Simulation summary

Compound & Case & Functional & Remark & Reverse activation barrier from the separately adsorbed products [eV] \\
\hline
the reaction CH* → C* + H* on Mo(110) precovered with 10.7 O per nm² & 1.12 nm² cell & RPBE//rev-vdW-DF2 & the layer rearranges into a lower form than its reference; the layer has a lower arrangement that the search missed; the layer rearranges into a higher form than its reference, and a lower one may exist & 1.13 \\